When olivine-type Cd2GeO4 in Pnma is calculated with HSE06, the computed lowest direct bandgap is 2.84 eV and the computed E$_{gap}$ with SO coupling is 2.83 eV. As measured, it has a band gap of 3.15 eV (indirect).